Ba3Cd5 (P63/mmc) | DFT-r2SCAN | resistivity at 300 K of a square wire 8 nm wide in r2SCAN, with any correction for spin-orbit coupling: 80.9 μΩ cm | Drude lifetime of the electrons at 300 K in r2SCAN, with any correction for spin-orbit coupling: 5.4 fs | phonon-limited resistivity at 77 K by Ziman's formula in r2SCAN, with any correction for spin-orbit coupling: 20.73 μΩ cm | plasma energy in r2SCAN, with any correction for spin-orbit coupling: 3.22 eV | rise of the phonon-limited resistivity with temperature at 300 K in r2SCAN, with any correction for spin-orbit coupling: 0.338 % per K | ratio of the highest to the lowest resistivity by direction: 3.57
Mo₃Si₄ (#139) | DFT-r2SCAN | resistivity at 300 K of a square wire 8 nm wide in r2SCAN, with any correction for spin-orbit coupling: 76.6 μΩ cm | Drude lifetime of the electrons at 300 K in r2SCAN, with any correction for spin-orbit coupling: 23.6 fs | phonon-limited resistivity at 77 K by Ziman's formula in r2SCAN, with any correction for spin-orbit coupling: 3.18 μΩ cm | plasma energy in r2SCAN: 2.35 eV | rise of the phonon-limited resistivity with temperature at 300 K in r2SCAN, with any correction for spin-orbit coupling: 0.406 % per K | ratio of the highest to the lowest resistivity by direction in r2SCAN, with any correction for spin-orbit coupling: 1.10
RuRh₇ (#225) | DFT-r2SCAN | resistivity at 300 K of a square wire 8 nm wide in r2SCAN, with any correction for spin-orbit coupling: 12.6 μΩ cm | Drude lifetime of the electrons at 300 K in r2SCAN, with any correction for spin-orbit coupling: 9.2 fs | phonon-limited resistivity at 77 K by Ziman's formula in r2SCAN, with any correction for spin-orbit coupling: 0.88 μΩ cm | plasma energy in r2SCAN, with any correction for spin-orbit coupling: 8.64 eV | rise of the phonon-limited resistivity with temperature at 300 K in r2SCAN, with any correction for spin-orbit coupling: 0.372 % per K | ratio of the highest to the lowest resistivity by direction in r2SCAN, with any correction for spin-orbit coupling: 1.00
Ti5Al2C2N (R-3m) | DFT-r2SCAN | resistivity at 300 K of a square wire 8 nm wide in r2SCAN, with any correction for spin-orbit coupling: 36.7 μΩ cm | Drude lifetime of the electrons at 300 K in r2SCAN, with any correction for spin-orbit coupling: 18.5 fs | phonon-limited resistivity at 77 K by Ziman's formula: 1.64 μΩ cm | plasma energy in r2SCAN, with any correction for spin-orbit coupling: 3.04 eV | rise of the phonon-limited resistivity with temperature at 300 K in r2SCAN, with any correction for spin-orbit coupling: 0.449 % per K | ratio of the highest to the lowest resistivity by direction in r2SCAN, with any correction for spin-orbit coupling: 3.06
V₃B₂ (#127) | DFT-r2SCAN | resistivity at 300 K of a square wire 8 nm wide in r2SCAN, with any correction for spin-orbit coupling: 19.9 μΩ cm | Drude lifetime of the electrons at 300 K in r2SCAN, with any correction for spin-orbit coupling: 30.4 fs | phonon-limited resistivity at 77 K by Ziman's formula in r2SCAN, with any correction for spin-orbit coupling: 0.33 μΩ cm | plasma energy in r2SCAN, with any correction for spin-orbit coupling: 4.08 eV | rise of the phonon-limited resistivity with temperature at 300 K in r2SCAN, with any correction for spin-orbit coupling: 0.484 % per K | ratio of the highest to the lowest resistivity by direction in r2SCAN, with any correction for spin-orbit coupling: 1.74
Y4N3 (R-3m) | DFT-r2SCAN | resistivity at 300 K of a square wire 8 nm wide in r2SCAN, with any correction for spin-orbit coupling: 42.5 μΩ cm | Drude lifetime of the electrons at 300 K in r2SCAN, with any correction for spin-orbit coupling: 20.4 fs | phonon-limited resistivity at 77 K by Ziman's formula: 2.26 μΩ cm | plasma energy in r2SCAN, with any correction for spin-orbit coupling: 2.84 eV | rise of the phonon-limited resistivity with temperature at 300 K in r2SCAN, with any correction for spin-orbit coupling: 0.437 % per K | ratio of the highest to the lowest resistivity by direction in r2SCAN, with any correction for spin-orbit coupling: 6.02
CaPdGa (#62) | DFT-r2SCAN | resistivity at 300 K of a square wire 8 nm wide in r2SCAN, with any correction for spin-orbit coupling: 35.4 μΩ cm | Drude lifetime of the electrons at 300 K in r2SCAN, with any correction for spin-orbit coupling: 7.4 fs | phonon-limited resistivity at 77 K by Ziman's formula in r2SCAN, with any correction for spin-orbit coupling: 7.21 μΩ cm | plasma energy in r2SCAN, with any correction for spin-orbit coupling: 4.30 eV | rise of the phonon-limited resistivity with temperature at 300 K in r2SCAN, with any correction for spin-orbit coupling: 0.347 % per K | ratio of the highest to the lowest resistivity by direction: 2.37
ScZr4N4 (I4/m) | DFT-r2SCAN | resistivity at 300 K of a square wire 8 nm wide in r2SCAN, with any correction for spin-orbit coupling: 38.6 μΩ cm | Drude lifetime of the electrons at 300 K in r2SCAN, with any correction for spin-orbit coupling: 7.9 fs | phonon-limited resistivity at 77 K by Ziman's formula in r2SCAN, with any correction for spin-orbit coupling: 2.58 μΩ cm | plasma energy in r2SCAN, with any correction for spin-orbit coupling: 4.17 eV | rise of the phonon-limited resistivity with temperature at 300 K: 0.450 % per K | ratio of the highest to the lowest resistivity by direction in r2SCAN, with any correction for spin-orbit coupling: 1.57